* AgCl in P42/mnm: PBEsol+D3(BJ) (remark: doubtful: it includes the strain energy of another functional's geometry) ΔEf -0.3 eV atom⁻¹; vs experiment: AgCl (Fm-3m): formation enthalpy -127 kJ/mol (298.15 K)
* Ag7 Au2 Ga2 in C2/m, no. 12: MACE-MPA-0 (machine-learned potential) ΔEf 0.0 eV atom⁻¹
* Au1 I7 Pb2 in P-1, no. 2: r²SCAN+SOC (remark: doubtful: it includes the strain energy of another functional's geometry) ΔEf -0.6 eV atom⁻¹
* Mg5 Ni4 Sr2 Zn1 in Cmmm, no. 65: AM05 (remark: doubtful: it includes the strain energy of another functional's geometry) ΔEf 0.0 eV atom⁻¹
* BaSr2CaSb2O in I4mm: HSE ΔEf -1.7 eV atom⁻¹
* K2SCl6 in C2/m: r²SCAN ΔEf -1.2 eV atom⁻¹
* Cd2Nb2O7 in C2/m: GGA-PBEsol ΔEf -2.2 eV atom⁻¹
* Al3 Cu1 Ni1 Pd1 Zr3 in P-6, no. 174: BEEF-vdW ΔEf -0.6 eV atom⁻¹
* Bi1 Cs1 Ga1 H1 in P3m1, no. 156: LDA (remark: doubtful: it includes the strain energy of another functional's geometry) ΔEf -0.3 eV atom⁻¹
* Li2 Na1 Sb1 in Fm-3m, no. 225: GGA-PBEsol ΔEf -0.6 eV atom⁻¹
* Ag1 Pd5 Sc4 in P4/mmm, no. 123: PET-OMat-S (machine-learned potential) ΔEf -0.8 eV atom⁻¹
* TaWS4 in Pmmn, sheet, 1 layer: r²SCAN+D3(BJ)+SOC ΔEf -1.0 eV atom⁻¹
* Co2 Pt1 Te6 in P-31m, no. 162: r²SCAN ΔEf -0.3 eV atom⁻¹
* ordered Si2Se0.25S0.75 in Cm, no. 8: r²SCAN (remark: doubtful: it includes the strain energy of another functional's geometry) ΔEf -0.3 eV atom⁻¹
* BaSc2As2 in I4/mmm: PET-OMat-S (machine-learned potential) ΔEf -1.1 eV atom⁻¹
* Ba3In2Ge2 in Immm: r²SCAN ΔEf -0.7 eV atom⁻¹
* Co6 Pd1 in R-3m, no. 166: GGA-PBEsol ΔEf 0.1 eV atom⁻¹
* Co2 Ni1 Pd1 Rh4 Sc8 in P2/m, no. 10: GGA-PBEsol ΔEf -0.7 eV atom⁻¹
* As4 Cd2 Ge1 in Pnma, no. 62: AM05 (remark: doubtful: it includes the strain energy of another functional's geometry) ΔEf -0.1 eV atom⁻¹
* Co1 Cu6 Pd5 Sn4 in Fmmm, no. 69: r²SCAN ΔEf -0.2 eV atom⁻¹
* Cd1 Cl1 I1 in P21/m, no. 11, isolated sheet, 1-layer: r²SCAN+D3(BJ)+SOC ΔEf -1.1 eV atom⁻¹
* Pt1 Te1 Y2 in R-3m, no. 166: HSE (remark: doubtful: it includes the strain energy of another functional's geometry) ΔEf -1.4 eV atom⁻¹
* Fe4 Ni3 in R3m, no. 160: LDA (remark: doubtful: it includes the strain energy of another functional's geometry) ΔEf 0.1 eV atom⁻¹
* Ca4 In1 Sb1 in P4/mmm, no. 123: r²SCAN ΔEf -0.7 eV atom⁻¹
* HfSTe in P3m1, sheet, 1 layer: rVV10 ΔEf -1.1 eV atom⁻¹
* Mo1 S2 Se2 Ta1 in P2/m, no. 10, isolated sheet, 1-layer: HSE06+D3(BJ) (remark: doubtful: it includes the strain energy of another functional's geometry) ΔEf -0.8 eV atom⁻¹
* Bi7 P6 Sb1 Se2 in Cm, no. 8: r²SCAN ΔEf 0.1 eV atom⁻¹
* VSn2Se6 in R-3, sheet, 1 layer: PET-OMat-S (machine-learned potential) (remark: not the ground state; doubtful: it includes the strain energy of another functional's geometry) ΔEf -0.4 eV atom⁻¹
* Ge1 In4 Pb3 Te4 in Pm, no. 6: HSE06+D3(BJ) (remark: doubtful: it includes the strain energy of another functional's geometry) ΔEf -0.1 eV atom⁻¹
* Se1 Ti1 in P-6m2, no. 187: r²SCAN+SOC (remark: doubtful: it includes the strain energy of another functional's geometry) ΔEf -1.3 eV atom⁻¹; vs experiment: Se1 Ti1 (phase not stated): formation enthalpy -222 kJ/mol (298.15 K, provisional value, uncertainty 42 kJ/mol, phase homogeneity range uncertain, calorimetry)
* Pt1 Se2 Te2 Zr1 in Cm, no. 8: LDA (remark: doubtful: it includes the strain energy of another functional's geometry) ΔEf -0.7 eV atom⁻¹
* Bi1 I2 O2 Y1 in P4mm, no. 99: BEEF-vdW ΔEf -2.0 eV atom⁻¹